With DFT-PBEsol, we obtain for BeNa2GeO4 in I-4 a calculated smallest direct gap of 3.951 eV.